Simulation summary

We ran CCSD(T)//ωB97X-D3(BJ) on the gas-phase ion-pair formation e⁻ + Hf(OiPr) → Hf⁺ + OiPr⁻ + e⁻ (remark: not checked against measurements; an atom's spin-orbit lowering may be too small) and found that its thermochemical onset at 0 K is 10.05 eV. We ran ωB97M-V//ωB97X-D3(BJ) on the gas-phase dissociative electron attachment e⁻ + GeCl2(NEt2) → GeCl2 + NEt2⁻ (remark: not checked against measurements) and found that its thermochemical onset at 0 K is 0.47 eV. When the gas-phase dissociative ionization e⁻ + GeMe2(NH2)2 → GeMe2(NH2)⁺ + NH2 + 2 e⁻ is calculated with B2GP-PLYP-D3(BJ)//ωB97X-D3(BJ) (remark: not checked against measurements), the thermochemical onset at 0 K is 9.62 eV. When the Br-loss channel forming CHBr2⁻ in DEA to gaseous CHBr3 is calculated with B2GP-PLYP-D3(BJ)//ωB97X-D3(BJ) (remark: not checked against measurements), the thermochemical onset at 0 K is 0.89 eV. We ran r²SCAN-D4//ωB97X-D3(BJ) on the gas-phase ion-pair formation e⁻ + MoEtCl → MoEt⁺ (rearranged) + Cl⁻ + e⁻ (remark: not checked against measurements) and found that its thermochemical onset at 0 K is 7.60 eV. We ran r²SCAN-D4//ωB97X-D3(BJ) on the gas-phase dissociative ionization e⁻ + nPrCHO → CH2CHO⁺ (rearranged) + C2H5 + 2 e⁻ (parent molecule: butanal) and found that its thermochemical onset at 0 K is 12.33 eV. When the gas-phase dissociative electron attachment e⁻ + Ge(CH2Ph)Cl3 → Ge(CH2Ph)Cl2⁻ + Cl is calculated with r²SCAN-D4//ωB97X-D3(BJ) (remark: not checked against measurements), the thermochemical onset at 0 K is 0.89 eV. When the gas-phase dissociative ionization e⁻ + BMe(PH3) → B(PH3) + CH3⁺ + 2 e⁻ is calculated with ωB97M-V//ωB97X-D3(BJ) (remark: not checked against measurements; a ground state's spin is unsure), the thermochemical onset at 0 K is 13.40 eV. When dissociative electron ionisation of an isolated PO2H molecule giving neutral P(O)H, O⁺ and 2 outgoing electrons is calculated with r²SCAN-D4//ωB97X-D3(BJ) (remark: not checked against measurements), the thermochemical onset at 0 K is 19.69 eV. We ran ωB97M-V//ωB97X-D3(BJ) on the gas-phase electron-impact dissociative ionization TiH2F + e⁻ → TiH2⁺ (rearranged) + F + 2e⁻ (remark: not checked against measurements; unsure, as CCSD(T) disagrees; an electronic state is unsure) and found that its thermochemical onset at 0 K is 13.15 eV. We ran PBE0-D3(BJ)//ωB97X-D3(BJ) on the gas-phase dissociative electron attachment e⁻ + Zr(NH2)2(NMe2)2 → Zr(NH2)2(NMe2)⁻ + NMe2 (remark: not checked against measurements) and found that its thermochemical onset at 0 K is 3.53 eV. We ran r²SCAN-D4//ωB97X-D3(BJ) on the gas-phase electron-impact dissociative ionization InI + e⁻ → In⁺ + I + 2e⁻ (remark: not checked against measurements) and found that its thermochemical onset at 0 K is 9.17 eV. When the gas-phase ion-pair formation e⁻ + Ti(NEtMe)2 → Ti(NEtMe)⁻ + NEtMe⁺ (rearranged) + e⁻ is calculated with r²SCAN-D4//ωB97X-D3(BJ) (remark: not checked against measurements), the thermochemical onset at 0 K is 8.40 eV. We ran CCSD(T)//ωB97X-D3(BJ) on the reaction SiH3I(g) + e⁻ → SiH2I(g) + H⁻(g) (remark: not checked against measurements) and found that its thermochemical onset at 0 K is 3.09 eV. We ran r²SCAN-D4//ωB97X-D3(BJ) on the I-loss channel forming CFCl⁻ in DEA to gaseous CFClI (remark: not checked against measurements) and found that its thermochemical onset at 0 K is 0.28 eV. When the gas-phase dissociative ionization e⁻ + Rh(O)H → RhO + H⁺ + 2 e⁻ is calculated with r²SCAN-D4//ωB97X-D3(BJ) (remark: not checked against measurements), the thermochemical onset at 0 K is 16.31 eV.